DFT results

With HSE06-D3(BJ)//r2SCAN+rVV10, we obtain for the etch step (*Ge)GeH2F + HF(g) → *GeH + GeH2F2(g) (HF breaking the last Ge-Ge back bond) on H-terminated Ge(111) (one H per surface Ge atom) (1.25 nm² cell) (remark: not checked against measurements) an E_ads of the reactant (negative if bound) of -0.38 eV, an E(separated products) − E(separated reactants) of 0.15 eV, a reaction energy from separated reactants to adsorbed products of -0.01 eV and an E_des of the gaseous product of 0.16 eV.
With harmonic transition-state theory on RPBE//rev-vdW-DF2, we obtain for the reaction Ni(EtCp)* → Ni* + (EtCp)* on Al-terminated Ni2Al3(10-11) (remark: the surface itself rearranges; DFT didn't follow the whole path) a log₁₀ of the forward rate constant k_f (s⁻¹) at 200 °C of -8.2, a log₁₀ of the forward rate constant k_f (s⁻¹) at 300 °C of -4.7 and a log₁₀ of the forward rate constant k_f (s⁻¹) at 400 °C of -2.2.
Calculations on a T-phase MgBr2 homobilayer with parallel AA stacking (sites lettered from the bottom, anions in capitals) with rev-vdW-DF2 (remark: not checked against measurements) yield an ω_shear (rigid layers) of 15.0 cm-1 and a wavenumber of the rigid-layer breathing mode of 31.4 cm-1.
Calculations on the reaction O-H* + Si2Cl6 → O-Si(SiCl3)Cl2* + HCl (first ligand exchange; SiCl3 = trichlorosilyl) on GaAs(110), with one OH on each top Ga and one H on each top As (1.35 nm² cell) with rev-vdW-DF2//r2SCAN+rVV10 (remark: not checked against measurements) yield a reactant adsorption energy (negative if bound) of -0.72 eV, an energy of reaction between isolated reactants and isolated products of -0.79 eV, a reaction energy from separated reactants to adsorbed products, before desorption of -1.01 eV and an energy required to desorb the gaseous product of 0.21 eV.
Calculations on a freestanding 1.01-nm-diameter nanowire oriented along the [0001] direction of NbSi2 (space group P6_222, #180) (36 atoms per repeat, as Nb12Si24) with RPBE on rescaled r2SCAN geometries (remark: this method missed its lab check on elements' work functions; partly reconstructed from the ideal cut) yield a work function of 4.05 eV.
Calculations on an unsupported (110) slab of rutile GeO2 (space group P42/mnm) containing 6 cation layers (2×1 cell, bare, doped with 2 N for O and 1 O vacancy per 36 Å² cell, dopants in the second cation layer) with r2SCAN+rVV10 (remark: this method missed its lab check) yield an energy change on dopant segregation from the middle of the slab (negative if energetically preferred) of -0.239 eV per N.
Calculations on HfO2:Ca,W (3.12 and 3.12 cat%, respectively) in the monoclinic P21/c phase (stress-free, one quasi-random Hf30CaWO64 cell) with r2SCAN+rVV10 yield an O effective coordination number of 3.4 and an average bond length of O of 2.121 angstrom.
Calculations on Sc on Hf's site next to W on Hf's site in monoclinic HfO2 (space group P21/c) (charge 0, spin 1/2, about C1 symmetry, nucleus: O with 1 W at 1.90 Å, 1 Hf at 2.10 Å and 1 Sc at 2.26 Å, 1.9 Å from the atom with the most spin) with HSE06 yield a ¹⁷O A-tensor eigenvalue of smallest magnitude of 5.42 MHz, a principal component of A(¹⁷O) with the second-largest magnitude of 8.19 MHz, a principal component of A(¹⁷O) with the largest absolute value of -12.2 MHz and an A_iso^core(¹⁷O) of 2.49 MHz.
With rev-vdW-DF2 with HSE06 band edges, we obtain for Sr on In's site in In3AlAs4 (space group P-43m) (an ordered alloy, with the pure elements as reservoirs) (remark: not checked against measurements) a defect formation energy with E_F halfway between the VBM and CBM of 0.34 eV and a thermodynamically stable charge state at E_F = E_VBM + E_g/2 of 0.00 e.
Calculations on the reaction Al(N(CH3)2)3* → Al(N(CH3)2)2* + N(CH3)2* on Al/Sc-terminated Al3Sc(111) precovered with 2.0 Me-amd per nm² (2.03 nm² cell, Me-amd: N,N'-dimethylacetamidinate) with harmonic transition-state theory on r2SCAN+rVV10//rev-vdW-DF2 (remark: the same calculation in rev-vdW-DF2 missed its lab check on clean surfaces' barriers; may be too fast, as any rise to the separated fragments isn't counted) yield a log₁₀ of the forward rate constant k_f (s⁻¹) at 200 °C of 5.9, a log₁₀ of the forward rate constant k_f (s⁻¹) at 300 °C of 7.1, a log₁₀ of the forward rate constant k_f (s⁻¹) at 400 °C of 8.0 and a log10 of the unblocked reaction probability per gas-surface encounter at 300 °C (no blocking by the layer) of 0.0.
With r²SCAN, we obtain for the C-N interstitial pair in Co (space group Fm-3m, #225) (108-site supercell) (remark: not checked against measurements; r2SCAN overstates cobalt's moment; only an order of magnitude, with no vibrational entropy) a log10 of the equilibrium association constant K = [XY]/([X][Y]) in dilute solution at 100 °C (pair and free-solute concentrations per host atom) of 3.6 and a log10 of the equilibrium association constant K = [XY]/([X][Y]) in dilute solution at 400 °C (pair and free-solute concentrations per host atom) of 2.5.
With HSE06 (relaxed in HSE06), we obtain for H_i in a-In-Si-O (In:Si = 14:1) (152-atom sample no. 5) (remark: a learned potential made the glass; the activation energy is too high, to judge by measurements on In-Ga-Zn oxides) an activation energy for long-range migration out of the deepest trap site, charge +1 of 1.36 eV.
With HSE06-D3(BJ)//r2SCAN+rVV10 with a ωB97M-V cluster correction, we obtain for the reaction SiHCl3(g) → SiHCl2* + Cl* (dissociative adsorption; SiHCl2 goes to the Ge atom and Cl to the Ga atom) at the two atoms of one dimer (bare Ge and bare Ga) on otherwise H-covered Ge(001)-2×1 (2.56 nm² cell) (remark: r2SCAN+rVV10 missed its lab check on barriers) an activation energy with respect to the adsorbed reactant of 0.87 eV, an apparent barrier referenced to separated reactants of 0.21 eV and a ΔE‡_overall, largest rise from any state to a subsequent one of 0.87 eV.
With optB88-vdW//rev-vdW-DF2, we obtain for H loss from Si2H6* to give SiH3SiH2* and H* on the Si-terminated (10-12) facet of TaSi2 already carrying 7.9 Br adatoms per nm² (1.53 nm² cell) (remark: the same calculation in rev-vdW-DF2 missed its lab check on clean surfaces' barriers; the surface itself rearranges; it may split as it lands; the layer has a lower arrangement that the search missed; the saddle has no imaginary mode on a rigid slab; the layer rearranges into a higher form than its reference, and a lower one may exist; may include a further rebuilding of the surface; DFT didn't follow the whole path) an activation energy (E_a) relative to the adsorbed reactant state of 1.16 eV.
With ωB97M-V/SMD//B3LYP-D4, we obtain for the cleavage of the Si–Ge bond by aqueous F⁻ in the SiH2(GeH3)-GeH3 cluster model of SiGe (2 further explicit waters, etchant at 1 mol/L, associative path) (remark: this method missed its lab check; no saddle was found, so a constrained structure stands in for it) an electronic energy change from the isolated reactants to transition state 2 (Si-Ge bond dissociation) of 5.7 kJ/mol.
Calculations on the etch step *AlF + HF(g) → *AlF-F + H (on 1 O) (HF splitting its H-F bond; once the site has reacted with 1 HF) on clean a-Al2O3 surface (at a site with one Al that starts bonded to F at 1.66, O at 1.71, O at 1.79 and O at 1.83 Å, 1.11 nm² cell) with r2SCAN+rVV10 (remark: one patch of a glass that a learned potential made) yield a ΔZPE‡ (relative to the adsorbed state) of -0.04 eV, a zero-point vibrational energy (ZPVE) contribution to the transition state energy relative to isolated reactants of 0.03 eV, a zero-point contribution to the adsorption energy of the reactant of 0.07 eV and a ZPE(product) − ZPE(separated reactants) of 0.13 eV.